We ran r2SCAN on cubic PdNi7 (space group Fm-3m) and found that its K0 is 194 GPa.
We ran phonons alone in r2SCAN, at 300 K on cubic AlCa3N (space group Pm-3m) (spin-orbit: if heavy) and found that its intrinsic (phonon-limited) resistivity ρe-ph at T = 300 K (r²SCAN plus SOC correction, if any) is 27.90 μΩ cm and its electron MFP at 300 K (r²SCAN, incl. SOC correction if any) is 6.3 nm.
When In3Se4 (space group P1) is calculated with r2SCAN+rVV10, the average volume per atom is 27 Å^3/atom.
When monoclinic PtRh (space group P2/m) is calculated with PBEsol, the density ρ is 17.31 g/cm^3, the signed distance to the hull of all other phases (positive above) is 44 meV/atom and the Fermi-level density of states is 1.70 per eV per atom.
When monoclinic gadolinium metaborate (space group Cc) is calculated with r2SCAN, the formation energy from the elements is -2.8 eV atom⁻¹.
We ran r2SCAN on rhombohedral ZrSc6N7 (space group R-3) and found that its modulus of rigidity is 173 GPa and its modulus of elasticity in tension is 411 GPa.
When tetragonal In2AsP (space group P-4m2) (temperature: 300) is calculated with Boltzmann equation in PET-MAD, on a structure that the potential relaxed and DFT didn't, the mean lattice thermal conductivity κL at 300 K (BTE, machine learning potential) is 37.18 W/m·K, the largest principal value of the lattice thermal conductivity tensor at 300 K (machine learning interatomic potential, phonon BTE) is 38.37 W/m·K, the lattice thermal conductivity along the least conductive direction at 300 K (BTE, machine-learned potential) is 34.81 W/m·K, the highest-to-lowest directional ratio of lattice thermal conductivity κl at 300 K obtained by solving the BTE with a machine learning potential (MLP) is 1.10, the MLIP-BTE average κ_lat at 300 K with no isotope scattering is 37.26 W/m·K and the mean relative phonon linewidth at 300 K (BTE, machine-learning potential) is 0.97 %.
We ran r2SCAN on rhombohedral SnBi3Ba4O12 (space group R-3) and found that its density ρ is 7.72 g/cm^3, its cohesive energy Ec is 4.71 eV atom⁻¹ and its Fermi-level density of states is 0.138 per eV per atom.
When (NF3)(CF4) (space group R3m) is calculated with HSE06, the calculated band gap Eg is 9.5 eV.
We ran PBEsol on orthorhombic Sc3S4 (space group Cmmm) and found that its modulus of rigidity is 55 GPa and its modulus of elasticity in tension is 134 GPa.
When chair graphane (CH) is calculated with r2SCAN+rVV10, the formation energy from the elements is -0.1 eV atom⁻¹.
When monoclinic Mo2O3F (space group P2_1) is calculated with r2SCAN, the modulus of rigidity is 88 GPa and the modulus of elasticity in tension is 231 GPa.